DFT results

- amorphous phase of TiO₂, reaction Ti-O + HF → Ti-F + H-O of one molecule with one Ti-O bond, single typical site: bond length 2.17 Å, Ti under attack with 6 O neighbors, departing O with 3 Ti neighbors and angles to the bond of 102° and 112°: r2SCAN+rVV10 (remark: a learned potential made the glass; other bonds change too; the molecule splits at another bond first; the attacked bond doesn't fully break) zero-point correction to the reaction energy (from the free gas and the empty glass) 0.12 eV
- hydrogen-passivated silicon (001) 2×1 surface with one buried P atom just under the reaction site, reaction GeH4(g) + H* → GeH3* + H2(g) (exchange with a surface group; the molecule's Ge atom gives one of its own H atoms to the leaving group, and takes the surface's) at a surface Si atom, surface cell area 2.36 nm²: r2SCAN+rVV10 (remark: other bonds change too; the product isn't quite the equation's) zero-point correction to the reaction energy (from the separated reactants to the separated products) -0.17 eV
- Ru(0001) whose terrace holds 1.0 F atoms per nm², etch step *RuOF2 + *F → RuOF3(g) (the Ru is an adatom, and takes F from the terrace), surface unit cell of 1.01 nm²: r2SCAN+rVV10 (remark: the open-shell product is less sure) zero-point correction to the reaction energy (to the separated products) -0.02 eV
- amorphous SiO₂ with 4.1×10¹⁴ OH/cm², reaction O-H* + O-SiH2(NHtBu)* → (O)2SiH2* + tBuNH2 (later ligand exchange; following O-H* + SiH2(NHtBu)2 → O-SiH2(NHtBu)* + tBuNH2; the grafted Si is bonded to one O of the surface), surface cell area 1.45 nm²: r2SCAN+rVV10 (remark: may be largely strain; one patch of a glass that a learned potential made) zero-point correction to the reaction energy (to the separated products) 0.03 eV
- bare NiO(100), etch step HBr(g) → Br (on 1 Ni) + H (on 1 O) (HBr splitting its H-Br bond, starting over Ni and O), 1.38 nm² cell: r2SCAN+rVV10 (remark: no Hubbard U) zero-point correction to the reaction energy (from the separated reactants to the product) 0.14 eV
- Si(001)-(2×1):H surface, apart from the reacting sites, reaction GeCl2(g) → GeCl2* (addition to dangling bonds; the Ge atom bridges the two sites) at the two atoms of one dimer (bare Ge and bare Ge), surface cell area 2.36 nm²: r2SCAN+rVV10 zero-point correction to the reaction energy (from the separated reactants to the product) 0.04 eV
- GaAs(110), with one OH on each top Ga and one H on each top As, etch step *Ga + *AsH2 + HCl(g) → *Ga-Cl + AsH3(g) (HCl turning AsH2 into AsH3; once the site has reacted with 1 HCl), 1.35 nm² cell: r2SCAN+rVV10 (remark: a surface atom is also pulled from its site; the surface is metastable, as it has a lower form) zero-point correction to the reaction energy (from the separated reactants to the separated products) -0.02 eV
- otherwise H-covered Ge(001)-2×1, reaction Br* + H* → HBr(g) (recombinative desorption) at neighbouring atoms of two dimers in one row (Ge-Br and Ge-H), 2.56 nm² cell: r2SCAN+rVV10 zero-point correction to the reaction energy (to the separated products) -0.07 eV
- mono-F-terminated Si(100)-(2×1) (one F bonded to each dimer atom), etch step (*Si)2(*SiF)Si• + ClF3(g) → (*Si)2(*SiF)SiF + ClF2(g) (the dangling bond taking F from ClF3), surface unit cell of 1.18 nm²: r2SCAN+rVV10 (remark: a structure isn't fully relaxed; other bonds change too) zero-point correction to the reaction energy (from the separated reactants to the separated products) -0.03 eV
- amorphous Si₄₀O₇₀ (SiOₓ, x = 1.75), reaction Si-O + NH3 → Si-NH2 + H-O of one molecule with one Si-O bond, at a typical bond of length 1.63 Å, where the Si under attack has 3 O and 1 Si neighbors and the departing O has 2 Si, at 144° to the bond: r2SCAN+rVV10 (remark: the glass is a bond-switching model; other bonds change too) zero-point correction to the reaction energy (from the free gas and the empty glass) 0.12 eV
- bare Cu(111), reaction RuO4 → RuO3* + O* (dissociative adsorption), 0.88 nm² cell: r2SCAN+rVV10 (remark: a structure isn't fully relaxed) zero-point correction to the reaction energy (from the separated reactants to the product) -0.04 eV
- fluorinated α-Al2O3(0001), with 15.3 F per nm², ligand transfer F* + Ga(CH3)3 → CH3* + GaF(CH3)2, which hands CH3 to a top Al atom (originally bonded to 3 O and 3 F), 1.37 nm² cell: r2SCAN+rVV10 (remark: other bonds change too) zero-point correction to the reaction energy (from the separated reactants to the separated products) 0.03 eV